IGZO [No. 10], zinc–oxygen divacancy (V_Zn–V_O), row-ordered Ga/Zn, q = +1, S = 1/2, O site coordinated by 2 Ga and 2 Zn (mean distance 1.99 Å), approximately C1 symmetry
functional: PBEsol on HSE06 geometries
sum of Ga atomic spin populations: -0.01 electrons
sum of In atomic spin populations: -0.01 electrons
sum of O atomic spin populations: 0.97 electrons
sum of Zn atomic spin populations: 0.05 electrons

wurtzite gallium nitride, substitutional Sb on the Ga site (Sb_Ga), defect charge +1, electron spin 1/2, point symmetry close to C_3v
functional: r2SCAN on HSE06 geometries
sum of Ga atomic spin populations: 0.06 electrons
sum of N atomic spin populations: 0.74 electrons
sum of Sb atomic spin populations: 0.19 electrons